First-principles data

Compound	Case	Theory	Remark	E_bind for S_O[+8] + Sc_Hf[-1] → (S_O–Sc_Hf)[+7] (positive means attraction) [eV]
m-HfO2	Sc substituting for Hf next to S substituting for O	DFT-r2SCAN	the host may rearrange around S_O–Sc_Hf(+7); S_O–Sc_Hf(+7) may not be converged; S_O(+8) may not be converged; a level of S_O–Sc_Hf may be missing	2.26